[HSE] cubic Pd₇SiAl₈ [#227], pair in the far arrangement (remark: doubtful: it includes the strain energy of another functional's geometry): pair binding energy (negative = bound) = 0.609 eV
[DFT-LDA] trigonal Zr₂Ta₂Se₇S [#156], pair in the far arrangement (remark: doubtful: it includes the strain energy of another functional's geometry): pair binding energy (negative = bound) = -0.031 eV
[r²SCAN] triclinic Ca₂Hf₂Ge₂O₉Cl [#1], short dopant–dopant distance (remark: doubtful: the cells may differ in a second way, such as a distortion that only some of them made, so their differences needn't come from the stated change): pair binding energy (negative = bound) = -3.299 eV
[PET-MAD-S 1.6 (machine-learned potential)] orthorhombic Zr₄Ni₇PdSb₄ [#36], pair in the far arrangement: pair binding energy (negative = bound) = -0.045 eV
[GGA-PBEsol] triclinic Ba₃Ti₃PO₈ [#1], pair in the far arrangement (remark: doubtful): pair binding energy (negative = bound) = -1.117 eV
[SevenNet-l3i5 (machine-learned potential)] triclinic Rb₆Zn₃PTe₅ [#2], pair in the far arrangement: pair binding energy (negative = bound) = -0.004 eV
[PET-OMat-S (machine-learned potential)] Mg7PdC4 [Amm2], middle pair: pair binding energy (negative = bound) = -0.569 eV
[HSE] triclinic Ag₄Zn₂Sn₂S₂Te₅I [#1], intermediate defect pair (remark: doubtful: it includes the strain energy of another functional's geometry): pair binding energy (negative = bound) = -0.438 eV
[r²SCAN+rVV10] FeW7B4 [Amm2], far pair (remark: doubtful: it includes the strain energy of another functional's geometry): pair binding energy (negative = bound) = 0.200 eV
[PET-OMat-S (machine-learned potential)] orthorhombic Zr₂Rh₂₅ [#71], short dopant–dopant distance: pair binding energy (negative = bound) = 0.288 eV
[HSE12s] rhombohedral Ta₄BiS₇ [#166], pair in the far arrangement (remark: doubtful: it includes the strain energy of another functional's geometry): pair binding energy (negative = bound) = -0.047 eV
[MACE-MPA-0 (machine-learned potential)] ZnIn5As5Sb [C2], close pair (remark: doubtful: a label or description may not fit the structure that was computed): pair binding energy (negative = bound) = 0.520 eV
[r²SCAN+D3(BJ)-ATM+SOC] Ta6GeSe11 [P-62m], close pair (remark: doubtful: it includes the strain energy of another functional's geometry): pair binding energy (negative = bound) = -0.421 eV
[rev-vdW-DF2] triclinic Au₂Ag₂GaSn₇ [#1], pair in the far arrangement (remark: doubtful: it includes the strain energy of another functional's geometry): pair binding energy (negative = bound) = -0.033 eV
[r²SCAN] monoclinic B₂₄C₅As [#8], pair in the far arrangement: pair binding energy (negative = bound) = -0.475 eV
[vdW-DF2] orthorhombic Ca₆Mg₃Cu₁₀Au₂Ga₉ [#21], short dopant–dopant distance (remark: doubtful: it includes the strain energy of another functional's geometry): pair binding energy (negative = bound) = -0.006 eV
[rVV10] triclinic As₁₄In₂Te₁₉ [#1], pair in the far arrangement (remark: doubtful): pair binding energy (negative = bound) = -0.160 eV
[r²SCAN] tetragonal RuSi₇Ge₈ [#115], pair in the far arrangement: pair binding energy (negative = bound) = 0.134 eV
[GGA-PBEsol] triclinic Mg₂Hg₃Zn₂SbTe₆ [#1], intermediate defect pair (remark: doubtful: the cells may differ in a second way, such as a distortion that only some of them made, so their differences needn't come from the stated change): pair binding energy (negative = bound) = 0.180 eV
[r²SCAN] triclinic NaGa₅S₉ [#1], short dopant–dopant distance: pair binding energy (negative = bound) = 0.593 eV
[Stillinger-Weber (force field)] monoclinic Cd₉Hg₆Te₂Se₁₃ [#8], short dopant–dopant distance: pair binding energy (negative = bound) = -0.100 eV
[r²SCAN+D3(BJ)+SOC] triclinic Al₁₆P₁₀SiAs₅ [#1], short dopant–dopant distance (remark: doubtful: it includes the strain energy of another functional's geometry): pair binding energy (negative = bound) = -0.564 eV
[GGA-PBEsol] monoclinic Cu₇IrAl₈O₁₆ [#10], pair in the far arrangement (remark: doubtful): pair binding energy (negative = bound) = -0.181 eV
[r²SCAN] orthorhombic Ca₁₀PbSb₅ [#38], intermediate defect pair: pair binding energy (negative = bound) = -0.023 eV
[GGA-PBEsol] hexagonal La₆Ag₆BiSb₅ [#189], short dopant–dopant distance: pair binding energy (negative = bound) = -0.019 eV
[HSEsol] monoclinic Zn₈CdSe₉ [#8], intermediate defect pair (remark: doubtful: it includes the strain energy of another functional's geometry): pair binding energy (negative = bound) = -0.052 eV
[GGA-PBEsol] Mg11ScB4N12 [Cm], far pair (remark: doubtful): pair binding energy (negative = bound) = 0.028 eV
[HSE] orthorhombic AlFe₉Si₆ [#38], short dopant–dopant distance (remark: doubtful: it includes the strain energy of another functional's geometry): pair binding energy (negative = bound) = 0.236 eV
[HSE] Rh8PbGe5Si2 [Pm], far pair (remark: doubtful: it includes the strain energy of another functional's geometry): pair binding energy (negative = bound) = -0.009 eV
[HSE] triclinic Ba₄Mg₂AsO₅ [#1], pair in the far arrangement (remark: doubtful: it includes the strain energy of another functional's geometry): pair binding energy (negative = bound) = -3.459 eV
[PET-OMat-S+D3(BJ) (machine-learned potential)] monoclinic Ga₁₅Al₉Se₁₂P₂S₁₀ [#8], pair in the far arrangement: pair binding energy (negative = bound) = -0.084 eV
[HSE12+SOC] orthorhombic Ta₅MoIr₆ [#38], pair in the far arrangement (remark: doubtful: it includes the strain energy of another functional's geometry): pair binding energy (negative = bound) = 0.234 eV